PhEt adsorbed on bare Cu(111), coverage 0.67 per nm², intact / r2SCAN+rVV10 / shortest adsorbate–surface C–Cu distance 2.54 Å / largest adsorption-induced change in C-H bond length 0.014 Å / largest C-C bond length change, adsorbed minus free molecule -0.013 Å